Calculated properties

[r²SCAN+U] Cr1 Cs1 O4 Rb2 [I4̄2m]: electron effective mass for density of states calculations = 1.6 m_0, effective DOS Nc (T = 300 K) = 5e+19 cm⁻³, splitting between the lowest CB and the next like-spin CB = 1.64 eV, spin splitting between the conduction band edges = 0.85 eV, hole effective mass mp* = 9.9 m_0, mh* (DOS) = 9.6 m_0
[r²SCAN+rVV10] As1 Fr2 Li1 [Cmcm]: electron effective mass for density of states calculations = 0.15 m_0, effective DOS Nc (T = 300 K) = 1.5e+18 cm⁻³, energy of the next conduction band above the lowest one = 0.81 eV, hole effective mass mp* = 2.4 m_0, mh* (DOS) = 4.1 m_0, valence band effective density of states Nv at 300 K = 2.1e+20 cm⁻³